Relaxed structures from a DFT study of the reaction O-InEt2* + H2O → O-InEt(OH)* + C2H6 (co-reactant's ligand exchange; following O-H* + InEt3 → O-InEt2* + C2H6; the grafted In is bonded to one O and one OH of the surface) on hydroxylated wurtzite ZnO(0001), with 5.6 bridging OH per nm²

They can include metastable forms and reference structures, such as a clean host or a free molecule. Learned potentials proposed many of the starting structures, and made any amorphous part.

A slab (C4H23InO55Zn48), relaxed in r2SCAN+rVV10 with the first 54 atoms held:
131
Lattice="11.174 0 0 -5.587 9.677 0 0 0 30" pbc="T T F"
H 0.863 1.576 6
H 6.45 1.576 6
H 0.863 4.802 6
H 6.45 4.801 6
H 0.863 8.027 6
H 6.45 8.027 6
O 0.86 1.577 6.964
O 6.447 1.577 6.964
O 3.672 3.197 6.997
O 9.259 3.197 6.997
O 0.86 4.803 6.964
O 6.447 4.803 6.964
O -1.915 6.423 6.997
O 3.672 6.423 6.997
O 0.86 8.028 6.964
O 6.447 8.029 6.964
O -1.915 9.648 6.997
O 3.672 9.649 6.997
Zn 4.475 1.585 7.592
Zn 10.062 1.585 7.592
Zn 1.898 3.19 7.625
Zn 7.486 3.19 7.625
Zn -1.112 4.81 7.592
Zn 4.475 4.81 7.592
Zn -3.689 6.416 7.625
Zn 1.899 6.416 7.625
Zn -1.112 8.036 7.592
Zn 4.475 8.036 7.592
Zn -3.689 9.642 7.625
Zn 1.898 9.642 7.625
O 4.606 1.587 9.586
O 10.193 1.587 9.586
O 1.751 3.179 9.559
O 7.339 3.179 9.559
O -0.981 4.812 9.586
O 4.606 4.812 9.586
O 1.752 6.405 9.559
O 7.339 6.405 9.559
O -0.981 8.038 9.586
O 4.606 8.038 9.586
O -3.836 9.63 9.559
O 1.751 9.63 9.559
Zn 3.638 3.2 10.166
Zn 9.225 3.2 10.166
Zn -1.949 6.425 10.166
Zn 3.638 6.425 10.166
Zn -1.949 9.651 10.166
Zn 3.638 9.651 10.166
Zn 0.864 1.565 10.272
Zn 6.451 1.565 10.272
Zn 0.864 4.791 10.272
Zn 6.451 4.79 10.272
Zn 0.864 8.016 10.272
Zn 6.451 8.016 10.272
O 9.192 0 12.123
O 3.602 3.22 12.144
O 9.171 3.205 12.124
O -2.022 6.417 12.105
O -1.986 9.632 12.109
O 0.903 1.565 12.239
O 6.467 1.572 12.211
O 3.579 6.395 12.162
O 0.914 8.02 12.231
O 6.442 8.033 12.21
O 0.885 4.797 12.252
O 6.448 4.779 12.255
Zn -1.018 8.013 12.648
Zn 4.554 1.579 12.669
Zn 10.155 1.612 12.69
Zn -1.045 4.822 12.689
Zn 4.532 8.036 12.68
Zn 4.553 4.809 12.81
Zn 1.803 3.178 12.94
Zn 7.35 6.428 12.899
Zn -3.778 9.604 12.921
Zn 1.797 9.658 12.921
Zn 7.377 3.154 12.954
Zn 1.775 6.412 12.991
O 4.505 1.544 14.574
O 10.175 1.699 14.626
O -1.09 4.882 14.606
O -1.024 7.943 14.551
O 4.464 8.089 14.597
O 4.558 4.815 14.793
O 7.431 0.028 14.907
O 7.29 6.482 14.884
O -3.737 9.548 14.915
O 1.809 3.136 14.982
O 7.391 3.101 14.959
O 1.729 6.411 15.064
Zn 9.32 0.075 15.299
Zn -1.983 6.459 15.35
Zn -1.809 9.565 15.326
Zn 0.791 1.472 15.394
Zn 3.746 3.133 15.41
Zn -1.868 3.269 15.402
Zn 6.462 4.777 15.385
Zn 3.694 6.476 15.421
Zn 0.681 4.733 15.458
Zn 0.711 8.138 15.465
Zn 6.2 1.484 15.628
Zn 6.2 8.05 15.566
O 10.896 0.172 16.661
O -0.291 9.45 16.669
O 5.021 2.726 16.942
O -0.512 3.793 16.857
O 5.01 6.877 16.93
O -1.207 6.571 17.146
O 6.483 4.799 17.413
H 2.643 1.18 17.481
H 4.698 2.047 17.543
H -0.204 3.189 17.54
H 5.895 4 17.515
H 5.895 5.597 17.503
H -1.058 5.673 17.482
H 10.883 0.193 17.622
H 4.646 7.47 17.593
H 1.865 6.833 17.828
H 2.258 8.552 17.901
H -3.615 8.497 18.037
In -0.931 8.35 18.362
C 2.439 0.887 18.519
C 2.061 7.664 18.516
H 1.422 1.234 18.747
C -2.97 9.062 18.722
H 2.987 7.42 19.052
H 3.112 1.474 19.152
C 0.889 7.895 19.468
H -3.269 8.773 19.732
H 0.715 7.008 20.083
H 1.109 8.715 20.155

A slab (C4H23InO55Zn48), relaxed in r2SCAN+rVV10 with the first 54 atoms held:
131
Lattice="11.174 0 0 -5.587 9.677 0 0 0 30" pbc="T T F"
H 0.863 1.576 6
H 6.45 1.576 6
H 0.863 4.802 6
H 6.45 4.802 6
H 0.863 8.027 6
H 6.45 8.027 6
O 0.86 1.577 6.964
O 6.447 1.577 6.964
O 3.672 3.197 6.997
O 9.259 3.197 6.997
O 0.86 4.803 6.964
O 6.447 4.803 6.964
O -1.915 6.423 6.997
O 3.672 6.423 6.997
O 0.86 8.028 6.964
O 6.447 8.029 6.964
O -1.915 9.648 6.997
O 3.672 9.648 6.997
Zn 4.475 1.585 7.592
Zn 10.062 1.585 7.592
Zn 1.898 3.19 7.626
Zn 7.486 3.19 7.626
Zn -1.112 4.81 7.592
Zn 4.475 4.81 7.592
Zn -3.688 6.416 7.626
Zn 1.898 6.416 7.626
Zn -1.112 8.036 7.592
Zn 4.475 8.036 7.592
Zn -3.688 9.642 7.626
Zn 1.898 9.642 7.626
O 4.606 1.587 9.586
O 10.193 1.587 9.586
O 1.752 3.179 9.559
O 7.339 3.179 9.559
O -0.981 4.812 9.586
O 4.606 4.812 9.586
O 1.752 6.405 9.559
O 7.339 6.405 9.559
O -0.981 8.038 9.586
O 4.606 8.038 9.586
O -3.836 9.63 9.559
O 1.752 9.63 9.559
Zn 3.638 3.2 10.166
Zn 9.225 3.2 10.166
Zn -1.949 6.425 10.166
Zn 3.638 6.425 10.166
Zn -1.949 9.651 10.166
Zn 3.638 9.651 10.166
Zn 0.864 1.565 10.272
Zn 6.451 1.565 10.272
Zn 0.864 4.791 10.272
Zn 6.451 4.79 10.272
Zn 0.864 8.016 10.272
Zn 6.451 8.016 10.272
O 9.216 0.003 12.127
O 3.577 3.192 12.128
O 9.174 3.217 12.14
O -2.001 6.382 12.13
O 3.579 6.433 12.133
O -1.969 9.618 12.12
O 0.893 1.549 12.24
O 6.46 1.588 12.207
O 6.436 4.793 12.218
O 6.467 8.004 12.216
O 0.9 8.054 12.229
O 0.877 4.804 12.266
Zn 4.557 1.577 12.682
Zn 10.149 1.625 12.726
Zn 4.537 4.811 12.703
Zn -1.025 7.99 12.678
Zn 4.56 8.043 12.688
Zn -1.041 4.802 12.799
Zn 7.403 0.011 12.897
Zn 1.783 3.167 12.931
Zn 7.354 3.193 12.946
Zn 1.781 6.44 12.941
Zn 7.359 6.387 12.934
Zn -3.773 9.591 12.905
O 4.495 1.562 14.599
O 4.428 4.824 14.631
O -1.006 7.895 14.598
O 4.532 8.081 14.616
O 10.182 1.708 14.667
O -1.014 4.803 14.754
O 7.483 0.093 14.878
O 7.293 3.19 14.906
O 7.319 6.357 14.91
O -3.706 9.515 14.899
O 1.771 3.108 14.981
O 1.768 6.517 14.988
Zn 9.366 0.053 15.314
Zn 3.706 3.166 15.34
Zn -1.786 9.559 15.309
Zn 0.799 1.415 15.4
Zn 9.174 3.221 15.445
Zn 0.835 4.805 15.408
Zn -1.963 6.4 15.39
Zn 3.707 6.478 15.35
Zn 0.768 8.225 15.4
Zn 6.224 1.566 15.604
Zn 6.207 4.777 15.56
Zn 6.282 7.975 15.556
O -0.225 9.531 16.615
O 10.965 0.045 16.657
O 5.258 3.183 16.697
O 5.27 6.451 16.7
H 2.987 1.475 17.321
O -1.613 3.417 17.337
O -1.505 6.721 17.322
O 0.489 4.783 17.403
H -0.307 4.114 17.472
H 0 5.624 17.527
H 10.923 0.099 17.616
H 5.116 3.177 17.647
H 1.953 7.173 17.628
H 5.13 6.485 17.65
H 9.39 2.653 17.891
H -2.007 6.102 17.866
H 2.245 8.89 17.911
H -3.565 8.902 18.088
C 2.618 1.295 18.339
H 1.596 1.694 18.386
C 2.095 7.927 18.411
In -0.916 8.61 18.37
C -2.887 9.494 18.715
H 3.035 7.673 18.919
H 3.23 1.918 18.997
C 0.91 7.965 19.375
H 0.738 6.977 19.81
H -3.2 9.34 19.75
H 1.114 8.643 20.207

A slab (C2H17InO55Zn48), relaxed in r2SCAN+rVV10 with the first 54 atoms held:
123
Lattice="11.174 0 0 -5.587 9.677 0 0 0 30" pbc="T T F"
H 0.863 1.576 6
H 6.45 1.576 6
H 0.863 4.802 6
H 6.45 4.801 6
H 0.863 8.027 6
H 6.45 8.027 6
O 0.86 1.577 6.964
O 6.447 1.577 6.964
O 3.672 3.197 6.997
O 9.259 3.197 6.997
O 0.86 4.803 6.964
O 6.447 4.803 6.964
O -1.915 6.423 6.997
O 3.672 6.423 6.997
O 0.86 8.028 6.964
O 6.447 8.029 6.964
O -1.915 9.648 6.997
O 3.672 9.649 6.997
Zn 4.475 1.585 7.592
Zn 10.062 1.585 7.592
Zn 1.898 3.19 7.625
Zn 7.486 3.19 7.625
Zn -1.112 4.81 7.592
Zn 4.475 4.81 7.592
Zn -3.689 6.416 7.625
Zn 1.899 6.416 7.625
Zn -1.112 8.036 7.592
Zn 4.475 8.036 7.592
Zn -3.689 9.642 7.625
Zn 1.898 9.642 7.625
O 4.606 1.587 9.586
O 10.193 1.587 9.586
O 1.751 3.179 9.559
O 7.339 3.179 9.559
O -0.981 4.812 9.586
O 4.606 4.812 9.586
O 1.752 6.405 9.559
O 7.339 6.405 9.559
O -0.981 8.038 9.586
O 4.606 8.038 9.586
O -3.836 9.63 9.559
O 1.751 9.63 9.559
Zn 3.638 3.2 10.166
Zn 9.225 3.2 10.166
Zn -1.949 6.425 10.166
Zn 3.638 6.425 10.166
Zn -1.949 9.651 10.166
Zn 3.638 9.651 10.166
Zn 0.864 1.565 10.272
Zn 6.451 1.565 10.272
Zn 0.864 4.791 10.272
Zn 6.451 4.79 10.272
Zn 0.864 8.016 10.272
Zn 6.451 8.016 10.272
O 9.234 0.001 12.119
O 3.605 3.165 12.143
O 9.162 3.224 12.137
O 3.564 6.405 12.146
O -1.996 6.457 12.125
O -1.97 9.638 12.123
O 0.877 1.581 12.226
O 6.465 1.606 12.215
O 6.458 4.77 12.23
O 0.894 8.027 12.238
O 6.433 7.971 12.201
O 0.892 4.791 12.251
Zn 10.14 1.636 12.721
Zn -1.043 4.838 12.685
Zn 4.554 4.795 12.708
Zn 4.534 8.025 12.695
Zn 4.578 1.559 12.757
Zn -1.017 8.04 12.762
Zn -3.81 9.589 12.806
Zn 7.4 0.002 12.855
Zn 1.808 3.172 12.933
Zn 7.367 6.38 12.923
Zn 7.368 3.18 13.016
Zn 1.766 6.416 12.975
O 4.478 4.778 14.641
O -1.041 4.954 14.605
O 4.467 8.04 14.628
O 4.565 1.49 14.693
O -0.998 1.751 14.67
O -0.986 8.074 14.7
O 7.528 0.085 14.79
O -3.873 9.501 14.753
O 7.339 6.365 14.897
O 1.818 3.11 14.988
O 7.403 3.194 15.01
O 1.732 6.418 15.055
Zn 9.385 0.069 15.287
Zn 3.688 6.408 15.346
Zn -1.99 9.623 15.345
Zn 0.801 1.441 15.353
Zn 3.761 3.119 15.374
Zn -1.867 3.354 15.398
Zn 0.715 4.725 15.446
Zn -1.944 6.507 15.373
Zn 6.244 7.939 15.481
Zn 0.86 8.211 15.458
Zn 6.251 4.763 15.583
Zn 6.309 1.469 15.722
O 10.996 0.077 16.671
O 5.3 3.14 16.734
O 5.281 6.417 16.685
O -0.517 3.917 16.885
O 0.439 9.458 16.915
O 3.119 0.024 17.293
O -1.405 6.745 17.274
H -3.385 9.431 17.42
H -0.193 3.279 17.527
H 10.793 0.181 17.605
H -1.089 5.892 17.606
H 5.201 6.458 17.641
H 5.156 3.111 17.684
In -0.878 8.616 18.197
C -0.771 8.499 20.354
H 6.398 0.299 20.622
H -0.165 7.626 20.603
H -1.779 8.297 20.721
H 4.78 0.966 20.756
C 5.39 0.089 20.984
H 5.445 0.009 22.075

A slab (C2H17InO55Zn48), relaxed in r2SCAN+rVV10 with the first 54 atoms held:
123
Lattice="11.174 0 0 -5.587 9.677 0 0 0 30" pbc="T T F"
H 0.863 1.576 6
H 6.45 1.576 6
H 0.863 4.802 6
H 6.45 4.801 6
H 0.863 8.027 6
H 6.45 8.027 6
O 0.86 1.577 6.964
O 6.447 1.577 6.964
O 3.672 3.197 6.997
O 9.259 3.197 6.997
O 0.86 4.803 6.964
O 6.447 4.803 6.964
O -1.915 6.423 6.997
O 3.672 6.423 6.997
O 0.86 8.028 6.964
O 6.447 8.029 6.964
O -1.915 9.648 6.997
O 3.672 9.649 6.997
Zn 4.475 1.585 7.592
Zn 10.062 1.585 7.592
Zn 1.898 3.19 7.625
Zn 7.486 3.19 7.625
Zn -1.112 4.81 7.592
Zn 4.475 4.81 7.592
Zn -3.689 6.416 7.625
Zn 1.899 6.416 7.625
Zn -1.112 8.036 7.592
Zn 4.475 8.036 7.592
Zn -3.689 9.642 7.625
Zn 1.898 9.642 7.625
O 4.606 1.587 9.586
O 10.193 1.587 9.586
O 1.751 3.179 9.559
O 7.339 3.179 9.559
O -0.981 4.812 9.586
O 4.606 4.812 9.586
O 1.752 6.405 9.559
O 7.339 6.405 9.559
O -0.981 8.038 9.586
O 4.606 8.038 9.586
O -3.836 9.63 9.559
O 1.751 9.63 9.559
Zn 3.638 3.2 10.166
Zn 9.225 3.2 10.166
Zn -1.949 6.425 10.166
Zn 3.638 6.425 10.166
Zn -1.949 9.651 10.166
Zn 3.638 9.651 10.166
Zn 0.864 1.565 10.272
Zn 6.451 1.565 10.272
Zn 0.864 4.791 10.272
Zn 6.451 4.79 10.272
Zn 0.864 8.016 10.272
Zn 6.451 8.016 10.272
O 9.233 0.001 12.121
O 3.604 3.165 12.143
O 9.162 3.222 12.137
O 3.564 6.406 12.146
O -1.997 6.456 12.125
O -1.97 9.638 12.122
O 0.877 1.582 12.226
O 6.465 1.605 12.215
O 6.457 4.77 12.229
O 0.894 8.026 12.238
O 6.432 7.971 12.201
O 0.893 4.791 12.251
Zn 10.14 1.635 12.724
Zn -1.042 4.836 12.681
Zn 4.553 4.795 12.707
Zn 4.534 8.025 12.695
Zn 4.578 1.558 12.756
Zn -1.018 8.039 12.759
Zn -3.809 9.589 12.805
Zn 7.399 0 12.857
Zn 1.808 3.172 12.934
Zn 7.366 6.38 12.924
Zn 7.366 3.18 13.015
Zn 1.767 6.417 12.977
O 4.478 4.778 14.64
O -1.042 4.95 14.601
O 4.468 8.039 14.629
O 4.564 1.492 14.692
O -0.998 1.747 14.675
O -0.986 8.075 14.696
O 7.524 0.084 14.793
O -3.868 9.502 14.75
O 7.336 6.368 14.897
O 1.814 3.11 14.99
O 7.401 3.194 15.009
O 1.731 6.417 15.057
Zn 9.383 0.066 15.284
Zn 3.687 6.406 15.349
Zn -1.985 9.623 15.347
Zn 0.802 1.436 15.356
Zn 3.758 3.121 15.372
Zn -1.868 3.352 15.399
Zn 0.709 4.725 15.449
Zn -1.943 6.505 15.364
Zn 6.245 7.945 15.484
Zn 0.857 8.21 15.458
Zn 6.25 4.766 15.582
Zn 6.306 1.475 15.723
O 11.009 0.067 16.672
O 5.299 3.14 16.734
O 5.275 6.412 16.687
O -0.527 3.917 16.887
O 0.423 9.46 16.914
O 3.115 0.03 17.292
O -1.387 6.74 17.254
H -3.389 9.435 17.415
H -0.202 3.275 17.526
H 10.82 0.154 17.611
H -1.086 5.884 17.592
H 5.189 6.445 17.644
H 5.152 3.113 17.684
In -0.885 8.615 18.196
H -1.684 6.216 20.203
H 0.068 6.298 20.259
C -0.907 8.249 20.326
C -0.846 6.757 20.646
H -1.822 8.699 20.719
H -0.07 8.785 20.777
H -0.868 6.574 21.724

A slab (C2H17InO55Zn48), relaxed in r2SCAN+rVV10 with the first 54 atoms held:
123
Lattice="11.174 0 0 -5.587 9.677 0 0 0 30" pbc="T T F"
H 0.863 1.576 6
H 6.45 1.576 6
H 0.863 4.802 6
H 6.45 4.801 6
H 0.863 8.027 6
H 6.45 8.027 6
O 0.86 1.577 6.964
O 6.447 1.577 6.964
O 3.672 3.197 6.997
O 9.259 3.197 6.997
O 0.86 4.803 6.964
O 6.447 4.803 6.964
O -1.915 6.423 6.997
O 3.672 6.423 6.997
O 0.86 8.028 6.964
O 6.447 8.029 6.964
O -1.915 9.648 6.997
O 3.672 9.649 6.997
Zn 4.475 1.585 7.592
Zn 10.062 1.585 7.592
Zn 1.898 3.19 7.625
Zn 7.486 3.19 7.625
Zn -1.112 4.81 7.592
Zn 4.475 4.81 7.592
Zn -3.689 6.416 7.625
Zn 1.899 6.416 7.625
Zn -1.112 8.036 7.592
Zn 4.475 8.036 7.592
Zn -3.689 9.642 7.625
Zn 1.898 9.642 7.625
O 4.606 1.587 9.586
O 10.193 1.587 9.586
O 1.751 3.179 9.559
O 7.339 3.179 9.559
O -0.981 4.812 9.586
O 4.606 4.812 9.586
O 1.752 6.405 9.559
O 7.339 6.405 9.559
O -0.981 8.038 9.586
O 4.606 8.038 9.586
O -3.836 9.63 9.559
O 1.751 9.63 9.559
Zn 3.638 3.2 10.166
Zn 9.225 3.2 10.166
Zn -1.949 6.425 10.166
Zn 3.638 6.425 10.166
Zn -1.949 9.651 10.166
Zn 3.638 9.651 10.166
Zn 0.864 1.565 10.272
Zn 6.451 1.565 10.272
Zn 0.864 4.791 10.272
Zn 6.451 4.79 10.272
Zn 0.864 8.016 10.272
Zn 6.451 8.016 10.272
O 9.234 0 12.121
O 3.604 3.165 12.143
O 9.164 3.224 12.138
O 3.563 6.404 12.146
O -1.997 6.457 12.126
O -1.969 9.638 12.123
O 0.877 1.582 12.225
O 6.467 1.607 12.214
O 6.459 4.772 12.23
O 0.894 8.025 12.238
O 6.432 7.97 12.2
O 0.891 4.791 12.252
Zn 10.14 1.635 12.722
Zn -1.043 4.839 12.688
Zn 4.555 4.795 12.707
Zn 4.533 8.023 12.695
Zn 4.579 1.56 12.753
Zn -1.017 8.038 12.762
Zn -3.811 9.589 12.801
Zn 7.399 0.001 12.854
Zn 1.808 3.172 12.933
Zn 7.367 6.381 12.928
Zn 7.369 3.181 13.014
Zn 1.766 6.415 12.976
O 4.479 4.774 14.641
O -1.042 4.956 14.608
O 4.466 8.035 14.628
O 4.572 1.49 14.689
O -0.998 1.746 14.673
O -0.984 8.075 14.702
O -3.873 9.5 14.746
O 7.524 0.084 14.79
O 7.337 6.368 14.902
O 1.819 3.108 14.987
O 7.405 3.195 15.008
O 1.731 6.415 15.057
Zn 9.385 0.064 15.278
Zn 3.687 6.402 15.35
Zn -1.991 9.625 15.333
Zn 0.803 1.437 15.354
Zn 3.762 3.116 15.373
Zn -1.864 3.352 15.399
Zn 0.714 4.722 15.448
Zn -1.944 6.509 15.38
Zn 6.242 7.943 15.488
Zn 0.859 8.208 15.46
Zn 6.251 4.763 15.583
Zn 6.313 1.473 15.717
O 11.008 0.06 16.671
O 5.303 3.135 16.734
O 5.274 6.409 16.689
O -0.513 3.904 16.882
O 0.454 9.457 16.924
O 3.114 0.064 17.276
O -1.407 6.768 17.277
H -3.39 9.472 17.402
H -0.183 3.254 17.51
H 10.798 0.138 17.607
H -1.096 5.92 17.624
H 5.188 6.444 17.645
H 5.154 3.102 17.683
In -0.884 8.657 18.195
H -3.011 7.357 20.182
C -1.127 8.443 20.33
H -3.206 9.095 20.374
H -0.526 7.591 20.654
C -2.599 8.239 20.68
H -0.72 9.328 20.822
H -2.745 8.105 21.756

A slab (C2H17InO55Zn48), relaxed in r2SCAN+rVV10 with the first 54 atoms held:
123
Lattice="11.174 0 0 -5.587 9.677 0 0 0 30" pbc="T T F"
H 0.863 1.576 6
H 6.45 1.576 6
H 0.863 4.802 6
H 6.45 4.802 6
H 0.863 8.027 6
H 6.45 8.027 6
O 0.86 1.577 6.964
O 6.447 1.577 6.964
O 3.672 3.197 6.997
O 9.259 3.197 6.997
O 0.86 4.803 6.964
O 6.447 4.803 6.964
O -1.915 6.423 6.997
O 3.672 6.423 6.997
O 0.86 8.028 6.964
O 6.447 8.029 6.964
O -1.915 9.648 6.997
O 3.672 9.648 6.997
Zn 4.475 1.585 7.592
Zn 10.062 1.585 7.592
Zn 1.898 3.19 7.626
Zn 7.486 3.19 7.626
Zn -1.112 4.81 7.592
Zn 4.475 4.81 7.592
Zn -3.688 6.416 7.626
Zn 1.898 6.416 7.626
Zn -1.112 8.036 7.592
Zn 4.475 8.036 7.592
Zn -3.688 9.642 7.626
Zn 1.898 9.642 7.626
O 4.606 1.587 9.586
O 10.193 1.587 9.586
O 1.752 3.179 9.559
O 7.339 3.179 9.559
O -0.981 4.812 9.586
O 4.606 4.812 9.586
O 1.752 6.405 9.559
O 7.339 6.405 9.559
O -0.981 8.038 9.586
O 4.606 8.038 9.586
O -3.836 9.63 9.559
O 1.752 9.63 9.559
Zn 3.638 3.2 10.166
Zn 9.225 3.2 10.166
Zn -1.949 6.425 10.166
Zn 3.638 6.425 10.166
Zn -1.949 9.651 10.166
Zn 3.638 9.651 10.166
Zn 0.864 1.565 10.272
Zn 6.451 1.565 10.272
Zn 0.864 4.791 10.272
Zn 6.451 4.79 10.272
Zn 0.864 8.016 10.272
Zn 6.451 8.016 10.272
O 9.234 0.001 12.12
O 3.604 3.165 12.144
O 9.162 3.223 12.136
O 3.564 6.405 12.146
O -1.995 6.457 12.124
O -1.971 9.639 12.122
O 0.878 1.581 12.226
O 6.465 1.606 12.215
O 6.458 4.77 12.229
O 0.895 8.026 12.238
O 6.433 7.972 12.201
O 0.893 4.791 12.251
Zn 10.14 1.635 12.721
Zn -1.042 4.837 12.682
Zn 4.554 4.795 12.707
Zn 4.534 8.025 12.695
Zn 4.578 1.559 12.756
Zn -1.017 8.04 12.759
Zn -3.81 9.589 12.808
Zn 7.4 0.001 12.855
Zn 1.808 3.171 12.934
Zn 7.367 6.38 12.922
Zn 7.368 3.18 13.014
Zn 1.767 6.416 12.976
O 4.478 4.778 14.641
O -1.04 4.952 14.601
O 4.468 8.041 14.629
O 4.566 1.49 14.693
O -0.998 1.75 14.671
O -0.984 8.076 14.697
O 7.525 0.085 14.791
O -3.871 9.501 14.755
O 7.339 6.365 14.895
O 1.817 3.109 14.99
O 7.403 3.193 15.008
O 1.732 6.417 15.056
Zn 9.384 0.068 15.283
Zn 3.688 6.408 15.347
Zn -1.987 9.623 15.346
Zn 0.8 1.438 15.36
Zn 3.76 3.12 15.372
Zn -1.867 3.354 15.397
Zn 0.713 4.724 15.448
Zn -1.942 6.506 15.367
Zn 6.246 7.94 15.481
Zn 0.859 8.21 15.459
Zn 6.252 4.763 15.581
Zn 6.31 1.472 15.72
O 10.997 0.077 16.675
O 5.302 3.141 16.733
O 5.281 6.416 16.685
O -0.526 3.92 16.886
O 0.44 9.458 16.919
O 3.125 0.03 17.293
O -1.386 6.743 17.257
H -3.38 9.44 17.422
H -0.205 3.28 17.529
H 10.788 0.175 17.609
H -1.088 5.886 17.596
H 5.199 6.459 17.641
H 5.155 3.118 17.682
In -0.874 8.617 18.197
H -1.88 6.318 20.227
H -0.129 6.227 20.285
C -0.904 8.266 20.331
C -0.992 6.779 20.665
H -1.762 8.811 20.732
H -0.01 8.718 20.765
H -1.033 6.611 21.746

A slab (C2H17InO55Zn48), relaxed in r2SCAN+rVV10 with the first 54 atoms held:
123
Lattice="11.174 0 0 -5.587 9.677 0 0 0 30" pbc="T T F"
H 0.863 1.576 6
H 6.45 1.576 6
H 0.863 4.802 6
H 6.45 4.801 6
H 0.863 8.027 6
H 6.45 8.027 6
O 0.86 1.577 6.964
O 6.447 1.577 6.964
O 3.672 3.197 6.997
O 9.259 3.197 6.997
O 0.86 4.803 6.964
O 6.447 4.803 6.964
O -1.915 6.423 6.997
O 3.672 6.423 6.997
O 0.86 8.028 6.964
O 6.447 8.029 6.964
O -1.915 9.648 6.997
O 3.672 9.649 6.997
Zn 4.475 1.585 7.592
Zn 10.062 1.585 7.592
Zn 1.898 3.19 7.625
Zn 7.486 3.19 7.625
Zn -1.112 4.81 7.592
Zn 4.475 4.81 7.592
Zn -3.689 6.416 7.625
Zn 1.899 6.416 7.625
Zn -1.112 8.036 7.592
Zn 4.475 8.036 7.592
Zn -3.689 9.642 7.625
Zn 1.898 9.642 7.625
O 4.606 1.587 9.586
O 10.193 1.587 9.586
O 1.751 3.179 9.559
O 7.339 3.179 9.559
O -0.981 4.812 9.586
O 4.606 4.812 9.586
O 1.752 6.405 9.559
O 7.339 6.405 9.559
O -0.981 8.038 9.586
O 4.606 8.038 9.586
O -3.836 9.63 9.559
O 1.751 9.63 9.559
Zn 3.638 3.2 10.166
Zn 9.225 3.2 10.166
Zn -1.949 6.425 10.166
Zn 3.638 6.425 10.166
Zn -1.949 9.651 10.166
Zn 3.638 9.651 10.166
Zn 0.864 1.565 10.272
Zn 6.451 1.565 10.272
Zn 0.864 4.791 10.272
Zn 6.451 4.79 10.272
Zn 0.864 8.016 10.272
Zn 6.451 8.016 10.272
O 3.595 3.162 12.131
O 9.176 3.213 12.113
O -2.025 6.406 12.097
O -1.972 9.626 12.107
O 0.868 1.58 12.221
O 6.502 1.579 12.24
O 0.927 4.816 12.244
O 6.419 4.772 12.207
O 3.582 6.451 12.178
O 0.909 8.037 12.249
O 6.425 8.038 12.221
O 3.6 9.627 12.16
Zn -1.012 4.819 12.645
Zn 4.581 1.555 12.682
Zn 10.121 1.593 12.685
Zn 4.52 4.805 12.709
Zn -1.023 7.999 12.658
Zn 4.552 8.039 12.839
Zn 1.793 3.169 12.927
Zn 7.386 3.219 12.944
Zn 7.326 6.397 12.855
Zn -3.784 9.633 12.868
Zn 1.779 6.435 13.022
Zn 1.804 9.652 12.986
O 4.588 1.458 14.609
O 10.086 1.682 14.603
O 4.424 4.746 14.633
O -0.982 4.867 14.552
O -1.061 7.883 14.559
O 7.251 6.354 14.802
O 4.586 8.064 14.823
O -3.732 9.647 14.832
O 7.414 3.29 14.94
O 7.4 0.027 15.042
O 1.805 3.096 14.961
O 1.736 6.448 15.12
Zn 3.737 3.065 15.319
Zn -2.027 6.345 15.254
Zn -1.84 9.531 15.347
Zn 0.716 1.485 15.419
Zn -1.839 3.307 15.371
Zn 0.75 4.716 15.441
Zn 3.722 6.401 15.446
Zn 9.364 0.068 15.466
Zn 6.351 1.678 15.466
Zn 6.474 8.029 15.498
Zn 6.206 4.815 15.567
Zn 0.619 8.147 15.561
O 5.292 2.979 16.695
O -0.484 3.788 16.839
O 10.765 0.623 16.855
O 5.169 6.103 16.862
O -0.662 9.059 16.885
O -1.875 6.102 17.202
H -0.235 3.064 17.425
H -1.306 5.332 17.393
O -3.931 8.179 17.372
H -5.529 9.638 17.384
H 5.178 2.735 17.618
H 4.893 5.615 17.645
H 6.775 7.409 17.73
In -1.889 7.99 18.133
C -1.82 7.914 20.294
H -1.458 5.764 20.4
H 0.007 6.733 20.461
H -2.854 7.886 20.642
H -1.38 8.842 20.66
C -1.037 6.697 20.782
H -1.037 6.631 21.874
